compound; system; method; remark; energy above the bulk P42/mnm rutile phase [meV per cation]
substrate-free TiO2 film (tetragonal rutile, P42/mnm) with (110) orientation and 2 layers of cations; clean surface; r2SCAN on r2SCAN+rVV10 geometries; "not checked against measurements; these methods wrongly put other TiO2 phases below rutile"; 300.0